ordered GeSe₀.₂₅S₀.₇₅ (P1̄, triclinic), Sb atom occupying a Se lattice site, chemically ordered alloy by r²SCAN+rVV10 (remark: this charge state isn't settled) → d_min(Sb–S), q = +1 2.63 Å, Sb off-site displacement, q = +1 0.62 Å